First-principles data

Tl(NH3)2Br (C2/c) by r2SCAN+rVV10 -> volume 13 Å³ per atom